{"formula": "Br1 F1 Ni1", "sg": "No. 11", "xc": "PBEsol+DMFT", "computed bandgap [eV]": 4.93}
{"formula": "Lu3 S8 Y1", "sg": "No. 1", "xc": "r²SCAN", "computed bandgap [eV]": 2.20}
{"formula": "Al2 In3 P1 Sb4", "sg": "No. 160", "xc": "HSE06", "computed bandgap [eV]": 0.25}
{"formula": "As1 Ir1 La1 O1", "sg": "No. 129", "xc": "LDA", "computed bandgap [eV]": 0.00}
{"formula": "Cu1 P1 S1 Si1", "sg": "No. 160", "xc": "SCAN", "computed bandgap [eV]": 0.36}
{"formula": "BiVO4", "sg": "C2/m", "case": "on the lattice of InVO4", "xc": "HSE06", "computed bandgap [eV]": 3.09}
{"formula": "Ga4 In3 P7", "sg": "No. 160", "case": "same cell size and shape as In3Ga4As7", "xc": "vdW-DF-C09", "computed bandgap [eV]": 0.17}
{"formula": "Zr3Ti3Si2P", "sg": "P-62m", "xc": "HSE06", "computed bandgap [eV]": 0.00}
{"formula": "Al1 B1 P2", "sg": "No. 156", "xc": "AM05", "computed bandgap [eV]": 0.46}
{"formula": "beta-Na3SbS4", "xc": "GGA-PBEsol", "computed bandgap [eV]": 1.81}
{"formula": "In5 Mg2 Zr1", "sg": "No. 21", "xc": "r2SCAN+SOC", "computed bandgap [eV]": 0.00}
{"formula": "Be1 Mg2 Te5 Zn2", "sg": "No. 160", "case": "uniaxially strained by -2.4% along [1-100]", "xc": "HSE06", "computed bandgap [eV]": 2.58}
{"formula": "CaSc3", "sg": "P-6m2", "xc": "r2SCAN-L", "computed bandgap [eV]": 0.00}
{"formula": "zinc-blende BeS", "sg": "F-43m", "case": "+2% biaxial strain in the (110) plane", "lab value": "unstrained BeS (F-43m): band gap 5.5 eV", "xc": "r²SCAN", "computed bandgap [eV]": 3.51}
{"formula": "Al2 Ga1 N6 Y3", "sg": "No. 156", "xc": "SCAN+rVV10", "computed bandgap [eV]": 2.21}
{"formula": "C1 Ga2 La1 Mo2", "sg": "No. 123", "xc": "HSE12s", "computed bandgap [eV]": 0.00}
{"formula": "Al1 As3 Ga3 Sb1", "sg": "No. 160", "xc": "evGW0@r2SCAN", "computed bandgap [eV]": 1.11}
{"formula": "Ge2 Hf1 O8 Sn1", "sg": "No. 47", "xc": "GW (G₀W₀@PBEsol)", "computed bandgap [eV]": 3.17}
{"formula": "Bi1 La2 O2 P1 Pd2", "sg": "No. 99", "case": "at p = 10 GPa", "xc": "LDA", "computed bandgap [eV]": 0.00}
{"formula": "Au3 P1 S4", "sg": "No. 215", "xc": "r²SCAN", "computed bandgap [eV]": 0.00}
{"formula": "Mo1 Ru1", "sg": "No. 221", "lab value": "Mo0.5Ru0.5 (alloy): band gap 0 eV (a metal, no gap)", "xc": "v2-sregTM", "computed bandgap [eV]": 0.00}
{"formula": "Bi1 Sb1 Te5", "sg": "No. 8", "xc": "mTASK", "computed bandgap [eV]": 0.90}
{"formula": "Mg2 N4 Si1 Sn1", "sg": "No. 121", "case": "at p = 20 GPa", "xc": "HSE06", "computed bandgap [eV]": 3.38}
{"formula": "CsCl-type VFe", "xc": "BLYP", "remark": "doubtful", "computed bandgap [eV]": 0.00}